Computed values

PtSn₂O₆ (No. 136) was studied in r2SCAN+rVV10, where its mean atomic volume equals 11.6 Å3/atom. Within r2SCAN+rVV10, HfTe2 (R-3m) is found to have a mean atomic volume of 31.8 Å3/atom. Dy₂Mg₂NiCuBi₄ (No. 160) was studied in HSE06+D3, where its mean atomic volume equals 23.4 Å3/atom. CuGeB₆ (No. 64) was studied in DFT (r2SCAN), where its mean atomic volume equals 9.2 Å3/atom. Within r2SCAN+rVV10, SrSn₃Se₄ (No. 6) is found to have a mean atomic volume of 27.9 Å3/atom. ScZr₂Co₄Ge₂Si₂ (No. 71) was studied in DFT (r2SCAN), where its mean atomic volume equals 14.5 Å3/atom. LiAgSc₂O₄ (No. 164) was studied in DFT (r2SCAN), where its mean atomic volume equals 11.9 Å3/atom. CaAu₃Cd₂ (No. 194) was studied in DFT (r2SCAN), where its mean atomic volume equals 21.0 Å3/atom. Hf₇Nb₂C₈As₂ (No. 164) was studied in r2SCAN+rVV10, where its mean atomic volume equals 13.3 Å3/atom. Within DFT (r2SCAN), Ba3Si2O7 (C2/c) is found to have a mean atomic volume of 17.0 Å3/atom. Within DFT (r2SCAN), CoNi₃Pt₂ (No. 10) is found to have a mean atomic volume of 12.4 Å3/atom. Within DFT (r2SCAN), SrCaTi₂O₆ (No. 26) is found to have a mean atomic volume of 11.6 Å3/atom.